First-principles data

Formula & Symmetry & Case & Theory & Remark & Result \\
\hline
tetragonal PbTiO3 & P4mm & Si on Pb's site & hybrid DFT (HSE06) & a lower state may be missing & lowest thermodynamically stable charge state 0.00 e \\
bare C54 TiSi2(001) surface & - & reaction Mo(MeCp)(CO)2(NO) → Mo(MeCp)(CO)2* + NO* (Mo(MeCp)(CO)2(NO) = dicarbonyl(methylcyclopentadienyl)(nitrosyl)molybdenum), 1.57 nm² of surface per supercell & rev-vdW-DF2//r²SCAN+rVV10 & r2SCAN+rVV10 missed its lab check on barriers; from a constrained structure, not a true saddle; the adsorbed molecule has a nearly broken bond; the slab has a lower form & Ea from the adsorbed state 0.25 eV \\
bare ruthenium(0001) & - & reaction [C6H17N2Si]* + Ru(tmm)(CO)3 → [C6H17N2Si]Ru(tmm)(CO)2* + CO (Ru(tmm)(CO)3 = tricarbonyl(trimethylenemethane)ruthenium) at a full inhibitor layer of bis(dimethylamino)dimethylsilane (bound by SiMe2(NMe2)2 → SiC6H17N2* + ½ H2; 1.9 per nm²), 1.57 nm² of surface per supercell & rev-vdW-DF2//r²SCAN+rVV10 & not checked against measurements & reaction energy to the adsorbed products, relative to the separated reactants 0.95 eV; E(separated products) − E(separated reactants) 0.97 eV \\
am-InGaZnO4 & - & O atom (bonded to 1 In, 1 Ga and 1 Zn; 2.95 Å from the defect) at an O vacancy (charge +2; the missing O was bonded to 3 In and 1 Zn; nearest metals In at 2.1 Å, Zn at 2.2 Å, In at 2.4 Å, In at 2.9 Å and Ga at 3.0 Å) & DFT (r2SCAN) & not checked against measurements; a learned potential made the glass; without the cell's charged background, about 0.2 eV higher per unit of positive charge; with the core hole its sign may differ & initial-state contribution to the O 1s binding energy shift from the average over O atoms in the defect-free film 0.23 eV; defect-induced initial-state shift in the O 1s binding energy of the same atom 0.21 eV \\